Simulation summary

Q: What does DFT (r2SCAN) give for LaAu2In (space group P63/mmc, #194)?
A: The D(EF) is 0.55 per eV per atom.

Task: estimate the DFT (r2SCAN) result for LaAuGa4 (space group P21/m, #11) (remark: metallic, and in good metals electrons carry most of the heat).
Answer: Pugh's ductility index (B/G) 2.47, longitudinal wave velocity 3.73 km/s, shear sound velocity 1.91 km/s, average acoustic velocity 2.14 km/s, T_Debye 235 K and minimum lattice thermal conductivity κ_min 0.57 W m-1 K-1

Task: estimate the DFT (r2SCAN) result for Li3Ca2TaS6 (space group C2/m, #12).
Answer: hole effective mass at 4° from the c* axis 0.40 m0, mh* (∥ b) 2.4 m0 and mh* (4° from a) 2.7 m0

Task: estimate the r²SCAN + SOC result for ScMgRhSn (space group F-43m, #216).
Answer: valence-band spin splitting 3 meV and SOC-induced conduction-band spin splitting 2 meV

Q: What does r²SCAN+rVV10 give for Ca4PBr5 (space group C2/m, #12)?
A: The heat of formation is -2.12 eV per atom.

Q: What does r²SCAN shifted to the HSE06 gap give for RbZn2P3O10 (space group C2/c, #15)?
A: The direct absorption edge (α = 1 μm⁻¹) is 7.03 eV, the theoretical optical absorption onset relative to Eg is 0.72 eV, the direct absorption edge (α = 10 μm⁻¹) is 8.02 eV, the α_dir(589 nm) is 0.00 per μm and the limiting efficiency of a 0.5-micrometre-thick solar cell based on the direct absorption spectrum is 0.0 %.

Q: What does r²SCAN+rVV10 give for NbNi2TeSe2 (space group P21/m)?
A: The ε″ (interband, 0.5 eV) is 23, the ε″ (interband, 0.75 eV) is 13, the ε″ (interband, 1 eV) is 11, the ε″ (interband, 1.25 eV) is 10, the ε″ (interband, 1.5 eV) is 11 and the ε″ (interband, 2 eV) is 14.

Q: What does DFT (r2SCAN) give for ordered Mg3In0.5Al0.5 (space group P4/mmm, #123) (remark: metallic, and in good metals electrons carry most of the heat)?
A: The electronic thermal conductivity from the Wiedemann–Franz law at 300 K is 120 W m-1 K-1, the Pugh's ductility index (B/G) is 1.89, the longitudinal wave velocity is 5.34 km/s, the shear sound velocity is 2.97 km/s, the average acoustic velocity is 3.31 km/s, the T_Debye is 355 K and the minimum lattice thermal conductivity κ_min is 0.81 W m-1 K-1.

Task: estimate the DFT (r2SCAN) result for Zr4Co3Ge (space group Pm).
Answer: net magnetic moment μ 0.07 Bohr magnetons per atom

Task: estimate the r²SCAN+U result for AgMnF6 (space group I4/mmm).
Answer: effective hole mass parallel to the ab plane 2.7 m0 and effective hole mass along the crystallographic c axis 0.40 m0

Task: estimate the DFT (r2SCAN) result for NaEuCr2O8 (space group I-4, #82).
Answer: nearest-neighbour Cr–O distance 1.65 Å, nearest-neighbour Eu–O distance 2.43 Å and nearest-neighbour Na–O distance 2.48 Å

Task: estimate the r²SCAN+rVV10 shifted to the HSE06 gap result for K3Ag2CeCl9 (space group P-3m1, #164).
Answer: ordinary refractive index at 589 nm 1.24 and refractive index at 589 nm for light polarized along c 1.12

Q: What does DFT (r2SCAN) give for ZrRhZn4 (space group F-43m)?
A: The mean net atomic charge of Zr from Bader analysis is 1.51 e, the mean net atomic charge of Rh from Bader analysis is -0.80 e and the mean net atomic charge of Zn from Bader analysis is -0.18 e.

Q: What does DFT (r2SCAN) give for Ta4W3Rh (space group Pmmm, #47)?
A: The Re(ε) at 633 nm is -7.0 and the absorptive part ε2 of the complex permittivity for 633 nm light is 28.

Q: What does DFT (r2SCAN) give for CaTa2F11 (space group Ibam, #72)?
A: The mass density is 5.11 g cm⁻³.

Task: estimate the DFT (r2SCAN) result for Cr2Ni5Rh2 (space group P-1).
Answer: Ni–Ni nearest-neighbor distance 2.50 Å, nearest-neighbour Ni–Rh distance 2.51 Å and nearest-neighbour Cr–Ni distance 2.53 Å